Simulation summary

According to DFT-r2SCAN, the neutral V_Sb defect (site 3 of 5) in Ga3Al3PSb5 (Pmm2, orthorhombic) (supercell of 24 atoms) has an average displacement of first-nearest-neighbor atoms away from the defect site of -0.261 Å and a maximum atomic displacement in the host lattice of 1.157 Å. According to DFT-r2SCAN, a neutral Rh vacancy (site 1 of 2) in Ta2Rh3 (Fdd2) (30-atom cell) has an average displacement of first-nearest-neighbor atoms away from the defect site of -0.040 Å and a maximum atomic displacement in the host lattice of 0.098 Å. According to DFT-r2SCAN, the neutral v_Au defect in V6IrAu (Pm-3, cubic) (supercell of 32 atoms) has an average displacement of first-nearest-neighbor atoms away from the defect site of -0.066 Å and a maximum atomic displacement in the host lattice of 0.067 Å. According to DFT-r2SCAN, a neutral Sn vacancy (site 1 of 6) in Sn6GeSi3 (R3m) (30-atom cell) (remark: doubtful: a label or description may not fit the structure that was computed) has an average displacement of first-nearest-neighbor atoms away from the defect site of -0.811 Å. According to r2SCAN+rVV10, the neutral Te_Se defect in Bi3Te2Se (P-3m1, trigonal) (supercell of 36 atoms) has an average displacement of first-nearest-neighbor atoms away from the defect site of 0.090 Å and a maximum atomic displacement in the host lattice of 0.097 Å. According to DFT-r2SCAN, the neutral V_Sc defect (next to 3 Si and 3 Te) in Sc8Si3Te4Se (R-3m, rhombohedral) (supercell of 32 atoms) has an average displacement of first-nearest-neighbor atoms away from the defect site of -0.033 Å and a maximum atomic displacement in the host lattice of 0.110 Å. According to DFT-r2SCAN, the neutral V_Hf defect in HfTi3C2 (P-3m1, trigonal) (supercell of 36 atoms) has an average displacement of first-nearest-neighbor atoms away from the defect site of 0.068 Å and a maximum atomic displacement in the host lattice of 0.093 Å. At the DFT-r2SCAN level, the neutral V_H defect in BaMgBiH (P3m1, trigonal) (supercell of 32 atoms) shows an average displacement of first-nearest-neighbor atoms away from the defect site of -0.032 Å and a maximum atomic displacement in the host lattice of 0.075 Å. At the DFT-r2SCAN level, the neutral V_Sc defect in ScIrCoB2 (I-4m2, tetragonal) (supercell of 25 atoms) shows an average displacement of first-nearest-neighbor atoms away from the defect site of 0.004 Å and a maximum atomic displacement in the host lattice of 0.077 Å. According to DFT-PBEsol, the neutral V_Ga defect (site 2 of 3) in Ga6PAs5 (P-4m2, tetragonal) (supercell of 24 atoms) has an average displacement of first-nearest-neighbor atoms away from the defect site of -0.229 Å and a maximum atomic displacement in the host lattice of 0.253 Å. According to DFT-r2SCAN, the neutral V_P defect (site 6 of 6) in In2Ga2P3As (Pm, monoclinic) (supercell of 32 atoms) has an average displacement of first-nearest-neighbor atoms away from the defect site of -0.173 Å and a maximum atomic displacement in the host lattice of 0.513 Å. According to DFT-r2SCAN, the neutral Si_Mn defect in LaMn2BSi2 (P4/mmm, tetragonal) (supercell of 24 atoms) has an average displacement of first-nearest-neighbor atoms away from the defect site of 0.006 Å and a maximum atomic displacement in the host lattice of 0.107 Å. According to DFT-r2SCAN, the neutral Mo_Co defect (next to 10 Co and 2 Mo) in MoCo8 (I4/mmm, tetragonal) (supercell of 27 atoms) has an average displacement of first-nearest-neighbor atoms away from the defect site of 0.041 Å and a maximum atomic displacement in the host lattice of 0.068 Å. At the DFT-r2SCAN level, a neutral Zn vacancy (site 1 of 4) in Cd4Zn4Se7Te (Pmm2) (32-atom cell) shows an average displacement of first-nearest-neighbor atoms away from the defect site of -0.060 Å and a maximum atomic displacement in the host lattice of 0.153 Å. According to DFT-r2SCAN, the neutral V_Sb defect (site 2 of 4) in In5GaAs2Sb4 (P1, triclinic) (supercell of 36 atoms) has an average displacement of first-nearest-neighbor atoms away from the defect site of -0.079 Å and a maximum atomic displacement in the host lattice of 0.739 Å. At the DFT-r2SCAN level, the neutral V_Mn defect (next to 4 Ge and 8 Mn) in Mn6GeSi (P4/mmm, tetragonal) (supercell of 32 atoms) shows an average displacement of first-nearest-neighbor atoms away from the defect site of -0.021 Å and a maximum atomic displacement in the host lattice of 0.054 Å. At the DFT-r2SCAN level, the neutral Au_La defect in LaCuAuGe2 (I-4m2, tetragonal) (supercell of 25 atoms) shows an average displacement of first-nearest-neighbor atoms away from the defect site of 0.000 Å and a maximum atomic displacement in the host lattice of 0.338 Å. According to DFT-r2SCAN, the neutral Mn_Fe defect (next to 3 Co, 6 Fe and 3 Mn) in MnFe4Co (P3m1, trigonal) (supercell of 54 atoms) has an average displacement of first-nearest-neighbor atoms away from the defect site of 0.002 Å and a maximum atomic displacement in the host lattice of 0.007 Å. At the DFT-r2SCAN level, a neutral Cu vacancy (4-fold site) in CaCu2P2 (P4/nmm) (30-atom cell) shows an average displacement of first-nearest-neighbor atoms away from the defect site of 0.026 Å and a maximum atomic displacement in the host lattice of 0.122 Å. At the DFT-HSE06 level, the neutral Hg_Te defect (site 1 of 6) in Cd5HgTe6 (P1, triclinic) (supercell of 24 atoms) shows an average displacement of first-nearest-neighbor atoms away from the defect site of 0.077 Å and a maximum atomic displacement in the host lattice of 0.283 Å. At the DFT-r2SCAN level, the neutral V_Mg defect (site 1 of 2) in Mg4Pt5Cu (P4/mmm, tetragonal) (supercell of 40 atoms) shows an average displacement of first-nearest-neighbor atoms away from the defect site of -0.060 Å and a maximum atomic displacement in the host lattice of 0.171 Å. At the DFT-r2SCAN level, the neutral Sn_Au defect (next to 1 Au, 1 In and 6 Sn) in Au4In3Sn2Sb (P3m1, trigonal) (supercell of 30 atoms) shows an average displacement of first-nearest-neighbor atoms away from the defect site of 0.140 Å and a maximum atomic displacement in the host lattice of 0.211 Å. According to DFT-r2SCAN, the neutral V_Pt defect (site 3 of 3) in Pt5NiGe4 (Amm2, orthorhombic) (supercell of 30 atoms) has an average displacement of first-nearest-neighbor atoms away from the defect site of -0.065 Å and a maximum atomic displacement in the host lattice of 0.251 Å. At the DFT-r2SCAN level, a neutral Cr-on-Ni antisite (next to 12 Ni) in CrNi3 (P4/mmm) (36-atom cell) (remark: doubtful) shows an average displacement of first-nearest-neighbor atoms away from the defect site of -0.019 Å and a maximum atomic displacement in the host lattice of 0.066 Å.